Simulation summary

LAK on r2SCAN geometries gives Zn₂SnO₄ (P₄₁₂₂) with 3.12% of the Zn atoms replaced by W (7.7×10²⁰ cm⁻³) (dopants: neutral and periodic, site neighbors: 6 O, lattice: undoped r2SCAN, site symmetry: 2, SOC: off) (remark: the same calculation in HSE06 missed its lab check) a calculated electron-induced band gap change in the pristine host (jellium model, equal carrier density) of -0.004 eV, an absorption-edge blueshift for the pristine host with as many added electrons and a uniform compensating background of 0.940 eV, a m*e,opt of the undoped host at matched carrier density with jellium compensation of 0.399 m_0 and a bare plasma energy of the jellium-doped host at the same electron density of 1.63 eV.
TASK on r2SCAN geometries gives diamond (Fd-3m) with Sb on 3.12% of the C sites (5.5×10²¹ cm⁻³) (periodic array of neutral dopants, at the undoped r2SCAN lattice, no spin-orbit coupling) (remark: the same calculation in HSE06 missed its lab check) a calculated electron-induced band gap change in the pristine host (jellium model, equal carrier density) of -0.037 eV, a m*e,opt of the undoped host at matched carrier density with jellium compensation of 0.435 m_0 and a bare plasma energy of the jellium-doped host at the same electron density of 4.19 eV.
LAK on r2SCAN geometries predicts that beryllium-doped silicon (Fd-3m) with a substitutional dopant concentration of 3.9×10²⁰ cm⁻³ (0.781 at.%) (neutral dopants arranged periodically, fixed undoped r2SCAN cell, without spin-orbit interaction) (remark: the same calculation in HSE06 missed its lab check) has a calculated bandgap shift of the undoped host with the same number of holes and a uniform compensating background of 0.016 eV, a m*_opt (undoped host + jellium, same hole concentration) of 0.382 m_0 and an unscreened free-carrier plasma energy of the dopant-free host under p-type jellium doping to the same carrier concentration of 1.67 eV.
HSE06 on r2SCAN geometries predicts that GaP (F-43m) with Sn on 6.25% of the Ga sites (1.5×10²¹ cm⁻³) (periodic array of neutral dopants, at the undoped r2SCAN lattice, no spin-orbit coupling) (remark: this method missed its lab check) has a calculated electron-induced band gap change in the pristine host (jellium model, equal carrier density) of -0.061 eV.
LAK on r2SCAN geometries gives Si₃Ge (P-4m2) doped with thallium to 7.5×10²⁰ cm⁻³ (6.25% of the germanium sites) (atomically ordered alloy, neutral dopants on a regular lattice, r2SCAN cell of the dopant-free crystal, SOC off) (remark: the same calculation in HSE06 missed its lab check) a calculated bandgap shift of the undoped host with the same number of holes and a uniform compensating background of 0.015 eV, a m*_opt (undoped host + jellium, same hole concentration) of 0.360 m_0 and an unscreened free-carrier plasma energy of the dopant-free host under p-type jellium doping to the same carrier concentration of 1.70 eV.
HSE06 on r2SCAN geometries gives MgZnO₂:Cl (space group Pmc2₁) with Cl substituting 6.25% of O, [Cl_O] = 2.6×10²¹ cm⁻³ (ordered alloy, periodic array of neutral dopants, site beside 2 Mg and 2 Zn, at the undoped r2SCAN lattice, site symmetry m, no spin-orbit coupling) (remark: this method missed its lab check; another form is close in energy, and other methods may prefer it) a calculated electron-induced band gap change in the pristine host (jellium model, equal carrier density) of -0.304 eV, an absorption-edge blueshift for the pristine host with as many added electrons and a uniform compensating background of 1.417 eV, a m*e,opt of the undoped host at matched carrier density with jellium compensation of 0.547 m_0 and a bare plasma energy of the jellium-doped host at the same electron density of 2.58 eV.
LAK on r2SCAN+rVV10 geometries gives Cd_In-substituted γ-InSe (R3m) at an Cd fraction of 3.12% on the In site, 5.3×10²⁰ cm⁻³ (bulk, supercell with neutral dopants, site next to 3 Se and 1 In in the lower (−z) half-layer, fixed undoped r2SCAN+rVV10 lattice, Wyckoff site symmetry 3m, spin-orbit coupling omitted) (remark: the same calculation in HSE06 missed its lab check; another form is close in energy, and other methods may prefer it) a calculated bandgap shift of the undoped host with the same number of holes and a uniform compensating background of 0.011 eV, an upward shift of the absorption onset energy (pristine host, same hole density, uniform neutralising background) of 0.608 eV, a m*_opt (undoped host + jellium, same hole concentration) of 0.562 m_0 and an unscreened free-carrier plasma energy of the dopant-free host under p-type jellium doping to the same carrier concentration of 1.14 eV.
LAK on r2SCAN+rVV10 geometries gives Cl_Se-substituted γ-InSe (R3m) at an Cl fraction of 2% on the Se site, 3.4×10²⁰ cm⁻³ (bulk layered structure, periodic neutral dopants, site beside 3 In in the upper half of the layer (along z), host r2SCAN+rVV10 lattice, SOC off) (remark: the same calculation in HSE06 missed its lab check) a calculated electron-induced band gap change in the pristine host (jellium model, equal carrier density) of 0.000 eV.
TASK on r2SCAN geometries gives rutile GeO2 (P42/mnm) with Cl on 1.04% of the O sites (7.5×10²⁰ cm⁻³) (periodic array of neutral dopants, at the undoped r2SCAN lattice, no spin-orbit coupling) (remark: the same calculation in HSE06 missed its lab check) a calculated electron-induced band gap change in the pristine host (jellium model, equal carrier density) of -0.006 eV, an absorption-edge blueshift for the pristine host with as many added electrons and a uniform compensating background of 0.987 eV, a m*e,opt of the undoped host at matched carrier density with jellium compensation of 0.427 m_0 and a bare plasma energy of the jellium-doped host at the same electron density of 1.55 eV.
TASK on r2SCAN geometries predicts that bulk GaP (F-43m) in which Si substitutes for 6.25% of the P (N_Si = 1.5×10²¹ cm⁻³) (neutral dopants arranged periodically, fixed undoped r2SCAN cell, without spin-orbit interaction) (remark: the same calculation in HSE06 missed its lab check) has a calculated bandgap shift of the undoped host with the same number of holes and a uniform compensating background of 0.047 eV, a m*_opt (undoped host + jellium, same hole concentration) of 0.465 m_0 and an unscreened free-carrier plasma energy of the dopant-free host under p-type jellium doping to the same carrier concentration of 2.14 eV.
TASK on r2SCAN geometries gives MgZnO₂ (Pmc2₁) containing 6.6×10²⁰ cm⁻³ Al dopants on Zn sites (Al occupancy of 3.12% of the Zn sites) (atomically ordered alloy, neutral dopants on a regular lattice, r2SCAN cell of the dopant-free crystal, SOC off) (remark: the same calculation in HSE06 missed its lab check) a calculated electron-induced band gap change in the pristine host (jellium model, equal carrier density) of -0.048 eV, an absorption-edge blueshift for the pristine host with as many added electrons and a uniform compensating background of 0.652 eV, a m*e,opt of the undoped host at matched carrier density with jellium compensation of 0.456 m_0 and a bare plasma energy of the jellium-doped host at the same electron density of 1.41 eV.
TASK on r2SCAN geometries predicts that Sn-substituted InSb (F-43m, 1.56% Sn occupancy on the In site, 2.3×10²⁰ cm⁻³) (ordered doping with neutral centers, lattice parameters constrained to undoped r2SCAN+rVV10 values, excluding spin-orbit coupling) (remark: the same calculation in HSE06 missed its lab check) has a calculated electron-induced band gap change in the pristine host (jellium model, equal carrier density) of -0.005 eV.
LAK on r2SCAN geometries gives Ia-3 In₂O₃ with 4.8×10²⁰ F atoms/cm³ occupying 1.04% of the O positions (neutral dopants arranged periodically, fixed undoped r2SCAN cell, without spin-orbit interaction) (remark: the same calculation in HSE06 missed its lab check) a calculated electron-induced band gap change in the pristine host (jellium model, equal carrier density) of -0.002 eV, an absorption-edge blueshift for the pristine host with as many added electrons and a uniform compensating background of 0.820 eV, a m*e,opt of the undoped host at matched carrier density with jellium compensation of 0.334 m_0 and a bare plasma energy of the jellium-doped host at the same electron density of 1.40 eV.
HSE06 on r2SCAN geometries gives Se-substituted BP (F-43m, 1.56% Se occupancy on the P site, 6.7×10²⁰ cm⁻³) (neutral dopants arranged periodically, fixed undoped r2SCAN cell, without spin-orbit interaction) (remark: this method missed its lab check) a calculated electron-induced band gap change in the pristine host (jellium model, equal carrier density) of -0.021 eV, a m*e,opt of the undoped host at matched carrier density with jellium compensation of 0.368 m_0 and a bare plasma energy of the jellium-doped host at the same electron density of 1.58 eV.
TASK on r2SCAN geometries predicts that Bi-doped 4H-SiC (P6₃mc, 1.56% of C sites substituted, 7.6×10²⁰ cm⁻³) (periodic supercell, dopant charge state q = 0, h site next to 4 Si, undoped r2SCAN cell parameters, site point group 3m, SOC not included) (remark: the same calculation in HSE06 missed its lab check; another form is close in energy, and other methods may prefer it) has a calculated electron-induced band gap change in the pristine host (jellium model, equal carrier density) of -0.020 eV, a m*e,opt of the undoped host at matched carrier density with jellium compensation of 0.407 m_0 and a bare plasma energy of the jellium-doped host at the same electron density of 1.60 eV.
LAK on r2SCAN geometries predicts that hydrogen-doped cubic-phase SrTiO₃ (Pm-3m) (H on 1.23% of O sites, 6.2×10²⁰ H atoms per cm³) (neutral dopants arranged periodically, fixed undoped r2SCAN cell, without spin-orbit interaction) (remark: the same calculation in HSE06 missed its lab check) has a calculated electron-induced band gap change in the pristine host (jellium model, equal carrier density) of 0.053 eV, a m*e,opt of the undoped host at matched carrier density with jellium compensation of 0.750 m_0 and a bare plasma energy of the jellium-doped host at the same electron density of 1.07 eV.